Computed values

| Compound | Symmetry | System | Functional | Remark | Result |
|---|---|---|---|---|---|
| Al3CoTi2 | No. 194 | - | MACE-MPA-0 (machine-learned potential) | - | G_VRH 68.44 GPa; Hill Young's modulus EH 175.5 GPa; C11 227.2 GPa; C12 81.74 GPa; C13 95.41 GPa; C33 211.2 GPa |
| RhCo | I41/amd | (110) surface, 7.7 Å film | PBEsol | - | electronic density of states near the Fermi level (within about 0.2 eV) 1.714 states/eV per atom; near-EF spin polarization -12.85 %; highest spin moment of any atom 1.965 μ_B |
| NiCo3Fe4 | No. 47 | Co_Ni^{0}, 32-atom host supercell, chemical potentials taken from the elemental phases | N12 | doubtful: it includes the strain energy of another functional's geometry | energy of formation -0.28 eV |
| CaY3 | P-6m2 | - | PBEsol | - | electronic density of states near the Fermi level (within about 0.4 eV) 1.646 states/eV per atom |
| Li3ScB2O6 | P21/c | As substituting for O (site 3 of 3), 1 in 24 | r²SCAN | - | calculated max. energy gap near EF 2.254 eV; calculated electronic gap between occupied and empty levels 0.944 eV |
| PdNbSi | No. 62 | - | MS1 | - | electronic density of states near the Fermi level (within about 0.4 eV) 0.537 states/eV per atom |
| HfBe2 | No. 191 | - | TM | - | mean atomic volume 12.8 Å3/atom |
| MnAgSe2 | No. 164 | - | CHGNet 0.3.0 (machine-learned potential) | - | mean atomic volume 20.8 Å3/atom |